DFT results

Compound & Symmetry & System & Functional & Remark & CBM effective mass [m₀] & measured \\
\hline
CaPb2SnTe3S & Pm & - & HSE06 & - & 0.30 & - \\
ZnIn₄P₄S & R3m, no. 160 & - & SCAN+rVV10 & - & 0.09 & - \\
H4Hg2N2BrCl & Pmm2 & - & r2SCAN+D3(BJ) & - & 0.51 & - \\
Ge2STe & Pmc21 & sheet, 1 layer & optB88-vdW & doubtful & 0.19 & - \\
K₂TiBr₄I₂ & C2/m, no. 12 & - & r2SCAN & doubtful & 2.09 & - \\
Pb₆S₂Te₃Se & C2, no. 5 & - & r2SCAN & doubtful & 0.17 & - \\
BaAgF₅ & P1̄, no. 2 & - & PBEsol & doubtful & 3.36 & - \\
HgTeCl & P1̄, no. 2 & nanosheet, 4 layers & LDA & - & 0.17 & - \\
Pb₄Sn₂S₂TeSe₃ & Amm2, no. 38 & - & r2SCAN & - & 1.24 & - \\
NaLi5Te2F2 & I4/mmm & - & PBEsol & doubtful & 0.46 & - \\
BaTiV₂O₈ & P3̄m1, no. 164 & - & PBEsol & - & 1.03 & - \\
Hf₃SnS₈ & P2/m, no. 10 & - & r2SCAN+rVV10 & - & 0.44 & - \\
MgCd₂ZnTe₄ & Cm, no. 8 & - & LDA & - & 0.08 & - \\
In₃GaScAlP₆ & C2, no. 5 & - & PBEsol & - & 0.40 & - \\
Li₂Al₂SeS₃ & C2, no. 5 & - & BEEF-vdW & - & 0.44 & - \\
InGeTe3 & R-3 & sheet, 2 layers & r2SCAN+D3(BJ) & doubtful & 0.11 & - \\
Ge₅S₂Se₂Te & R3m, no. 160 & - & PBEsol & doubtful: the gap is so narrow that the bands may be inverted & 0.14 & - \\
NaTaBr₆ & C2/m, no. 12 & nanosheet, 1 layer & rVV10 & doubtful & 1.55 & - \\
moganite (silica) & - & - & PBEsol & - & 0.50 & SiO2 (amorphous): electron mass = 0.5 m_e (film, tunnelling effective mass, thermally grown thin oxide, Fowler-Nordheim tunnelling) \\
Cs₄Ca₂Cl₄IBr₃ & Amm2, no. 38 & - & r2SCAN & - & 0.38 & - \\
NaMg2AlSe2S2 & Fmm2 & - & vdW-DF2 & doubtful: it relaxed to a cell whose proportions differ from the given one's by over 8% & 0.23 & - \\
InSiTe₃ & C2/m, no. 12 & - & r2SCAN+D3(BJ) & - & 0.52 & - \\
Sn₂GeS₂Se₄ & C2/m, no. 12 & - & r2SCAN+D3(BJ) & doubtful & 0.26 & - \\
Al₂SiTe & I4̄2d, no. 122 & - & PBEsol & doubtful & 0.33 & - \\